- V4Mo3Ni (space group P4/mmm): WC magnetic moment per atom 0.00 Bohr magnetons per atom
- TiV3S5Te3 (space group P3m1): rev-vdW-DF2 magnetic moment per atom 0.18 Bohr magnetons per atom
- HgCl2 (space group Pnma), +3% biaxial strain in the (100) plane: evGW0@r2SCAN computed bandgap 6.02 eV [expt.: unstrained HgCl2 (Pnma): band gap 4.4 eV]
- chalcopyrite ZnSiP2, -0.8% biaxial strain in the (110) plane: HSE06 out-of-plane strain ε_⊥ for the (110) orientation 0.467 %